DFT results

## MnS2 (Pm, No. 6)
rVV10 results
maximum site-projected spin moment: 2.444 Bohr magnetons
experimental value: MnS2 (Pa-3): ordered moment 5 μB (for Mn, 4.2 K)